Task: estimate the RPBE ΔSCF on r²SCAN+rVV10 geometries result for a surface Ni atom (bonded to 4 Si, and to C and Ni of the adsorbate; 0.3 Å above the adsorbate-free surface's top heavy atom) beside reacted Ni(CO)4 (split into C3NiO3 (on Ni and Si) and CO (on Ni)) on clean NiSi(010) (Pnma setting, b the shortest axis) (surface coverage 0.89 nm⁻²) (remark: its lab check passed, but had no case like this; the thin slab distorts; the surface is metastable, as it has a lower form; its calibration, in a metal, may not carry over; other products may be lower).
Answer: core-level Ni 2p3/2 binding energy (from the Fermi level, calibrated to one measured line) 853.49 eV

Task: estimate the r²SCAN+rVV10 result for an inhibitor layer of pinacolborane (bound by HBpin → BC6H12O2* + ½ H2) on bare W(110) (1.48 nm² cell, 0.7 molecules per nm²) (remark: this form may be reached only by further steps).
Answer: work function 3.91 eV

Q: What does DD-r²SCAN give for Al-site K (KAl) in 2H-aluminium nitride (minimum-energy configuration at every charge state) (remark: not checked against measurements)?
A: The lowest principal value of the elastic dipole (positive if it expands the crystal) (charge -2, Fermi level at the valence band top) is 9.2 eV, the middle principal value of the elastic dipole (positive if it expands the crystal) (charge -2, Fermi level at the valence band top) is 32.4 eV and the highest principal value of the elastic dipole (positive if it expands the crystal) (charge -2, Fermi level at the valence band top) is 32.4 eV.

Q: What does r²SCAN give for a complex of O-site C and O-site C (CO–CO) in bixbyite diindium trioxide (Ia-3) (charge +2, C2 symmetry, local vibrational mode: the only one, mainly a stretch of C-C) (remark: its lab check passed, but had no case like this)?
A: The harmonic wavenumber is 1871 cm-1 and the harmonic wavenumber (¹³C in place of ¹²C at both of the defect's C) is 1797 cm-1.

Q: What does LAK on r²SCAN geometries give for an O atom (bonded to 2 In and 1 Ga; 2.76 Å from the defect) at interstitial H (charge +1; as a hydroxyl; nearest metals In at 2.7 Å, In at 2.7 Å, In at 2.7 Å, Ga at 3.0 Å and In at 3.3 Å) in non-crystalline In-Ga oxide of metal composition In:Ga = 1:1 (remark: such values missed their lab check; a learned potential made the glass)?
A: The quadrupole coupling C_Q of ¹⁷O is -2.93 MHz.

Task: estimate the harmonic transition-state theory on optB88-vdW//rev-vdW-DF2 result for the reaction CH3CH2OH* → CH2CH2OH* + H* on Ir(111) precovered with 11.6 F per nm² (1.03 nm² cell) (remark: the same calculation in rev-vdW-DF2 missed its lab check on clean surfaces' barriers; any barrier to entering the layer is left out).
Answer: log10 of the reaction probability per collision from the gas (300 °C, if the layer doesn't block it) 0.0

Q: What does LDA give for tetragonal (P42/nmc) ZrO2 co-doped with 12.5 at.% Al and 12.5 at.% Ta (cation basis) (cell and ions relaxed to zero stress, single Zr24Al4Ta4O64 SQS cell) (remark: the same calculation in r2SCAN+rVV10 missed its lab check; the tetragonal cell is distorted, and is tetragonal only on average)?
A: The energy relative to the polar Pca21 phase is -25.3 meV per formula unit.

Task: estimate the r²SCAN result for Mo-substituted β-Ga2O3 (C2/m, Mo on Ga sites, Mo/(Mo+Ga) = 8.33 at.%, 3.2×10²¹ cm⁻³) (periodically repeated neutral dopants, site with 6 O neighbors, r2SCAN lattice constants of the pristine host, no SOC) (remark: not checked against measurements).
Answer: magnetic moment per dopant 3 μB, magnetic moment on Mo 2.51 μB and magnetic moment on Mo's neighbors 0.12 μB

Task: estimate the HSE06 on r²SCAN+rVV10 geometries result for In-doped wurtzite Al0.75Sc0.25N with In on 8.33% of cation sites (stress-free, single Al32Sc12In4N48 special quasirandom structure, collective polarization reversal through the hexagonal-BN-like intermediate) (remark: not checked against measurements).
Answer: switching barrier 150.2 meV per formula unit

Task: estimate the rev-vdW-DF2 result for the band of the antisymmetric C-H stretch of CH2 bonded to C and N (2 modes per cell) at the reacting site before the step O-H* + O-Hf(NEtMe)3* → (O)2Hf(NEtMe)2* + HNEtMe (earlier: Hf(NEtMe)4 binds at O-H and loses NEtMe as HNEtMe) on SiO2 (amorphous, surface OH: 4.1 nm⁻²) (cell area 1.5 nm²) (remark: such values missed their lab check in r2SCAN+rVV10; one small patch, and a learned potential made the glass).
Answer: harmonic wavenumber (intensity-weighted mean) 2878 cm-1

Task: estimate the DD-r²SCAN result for As at an interstitial site (As_i) in diamond cubic elemental silicon (total magnetic moment 1 μB for q = 0 and 0 μB for q = -1).
Answer: mass-weighted displacement ΔQ between the charge states (0/-1) 5.54 amu^½ Å and largest displacement of an atom between the charge states (0/-1) 0.61 Å

Task: estimate the r²SCAN ΔSCF on r²SCAN+rVV10 geometries result for an S atom (in C2H5S; bonded to C, and to 2 Zn of the surface) of the adsorbed product of the step OH* + EtSH → SEt* + H2O on hydroxylated wurtzite ZnO(0001), with 5.6 bridging OH per nm² (coverage 0.92 per nm²) (remark: not checked against measurements; the slab has an unscreened polarization field; the product may have lower forms).
Answer: core-level S 2p3/2 binding-energy shift (relative to S bonded to H and C in gaseous EtSH) -3.77 eV, initial-state part of the S 2p3/2 shift (relative to S bonded to H and C in gaseous EtSH) -1.42 eV and final-state (screening) part of the S 2p3/2 shift (relative to S bonded to H and C in gaseous EtSH) -2.35 eV

Q: What does r²SCAN+rVV10 give for the reaction O-Ti(OiPr)3* + H2O → O-Ti(OH)(OiPr)2* + iPrOH (co-reactant's ligand exchange; following O-H* + Ti(OiPr)4 → O-Ti(OiPr)3* + iPrOH; the grafted Ti is bonded to one O and one OH of the surface) on anatase TiO2(001) ALD starting surface with 4.7 terminal hydroxyls (OH) per nm² (1.28 nm² surface cell) (remark: other bonds change too)?
A: The length of the new Ti-O bond in the product is 1.87 Å and the length of the new H-O bond in the product is 0.99 Å.

Task: estimate the r²SCAN+rVV10 result for EtSH adsorbed on bare amorphous InGaZnO4 (non-dissociative adsorption, θ = 0.86 nm⁻²) (remark: one small patch, and a learned potential made the glass; at best metastable, as a reacted form is lower in r2SCAN+rVV10).
Answer: net Bader charge on the adsorbate 0.13 e and vacuum level shift on adsorption -0.56 eV

Q: What does PBEsol give for Sr-Sn co-doped wurtzite AlN with 8.33% Sr and 8.33% Sn on the cation sites (cell and ions relaxed to zero stress, single Al40Sr4Sn4N48 SQS cell)?
A: The longitudinal sound speed along c at open circuit is 8.95 km/s.

Q: What does LAK + Landauer transport give for Al at the symmetric (10-12)[1-210] tilt GB in Ru (hcp) (sitting substitutionally on Ru positions, solute excess counted as 1.46 solute atoms per nm²) (remark: the same calculation in r2SCAN missed its lab check on pure metals' clean boundaries; may not be converged)?
A: The specific resistance added to the clean boundary's is 0.016 fΩ m², the specific resistance is 0.566 fΩ m², the mean electron reflection probability is 49.8 % and the Landauer conductance per area is 0.8787 ×10¹⁵ S/m².